First-principles data

crystal  symmetry  functional  result
AlAg2Pd2  I4/mmm  r²SCAN  shear modulus 47.3 GPa; Young's modulus 127 GPa; Poisson ratio 0.34; density 9.76 g/cm³; hydrostatic bulk modulus 135 GPa; universal anisotropy index 0.76
C13H23ClO  P2_1  r2SCAN+rVV10  electron mass (along a) 0.71 m_e; electron mass (along b) 41 m_e
SnAu4Sr  F-43m  r²SCAN  states at the Fermi level per eV per atom of its element (Sr 4d) 0.18; states at the Fermi level per eV per atom of its element (Au 5d) 0.049; states at the Fermi level per eV per atom of its element (Sn 5s) 0.048; states at the Fermi level per eV per atom of its element (Sn 5p) 0.50
Sc3Zr3NiTe2  P-62m  r²SCAN  volume 21 Å³ per atom
GaVNbC  P6_3mc  r²SCAN  states at the Fermi level 0.55 per eV per atom
AgGeTeO6  C2/c  r²SCAN  electrons per atom (filled shells, Ag 4d) 9.4; band centre from the valence band top (filled shells, Ag 4d) -2.52 eV; electrons per atom (filled shells, Ge 4s) 0.6; band centre from the valence band top (filled shells, Ge 4s) -8.14 eV; electrons per atom (filled shells, Ge 4p) 0.9; band centre from the valence band top (filled shells, Ge 4p) -5.09 eV
Hg3Bi2S2Cl8  C2/m  r2SCAN+rVV10  elastic constant (C11) 54.2 GPa; elastic constant (C12) 27.2 GPa; elastic constant (C13) 25.5 GPa; elastic constant (C22) 50.3 GPa; elastic constant (C23) 21.0 GPa; elastic constant (C33) 44.7 GPa
Np2KRbCl8  P-1  r2SCAN+U  magnetisation 0.22 T